The (110) surface of ZnBeGe2N4 [I-4] was studied in DFT (r2SCAN), where its surface energy equals 2.07 J/m2.